Simulation summary

r2SCAN, with a core hole predicts that O12 Sb3 Sn1 Tl2 (P312, #149) (element: Tl) has a mean Tl 4f7/2 core-level binding energy from core-hole calculations of 116.70 eV and a range of Tl 4f7/2 core-level binding energies across sites of 0.00 eV.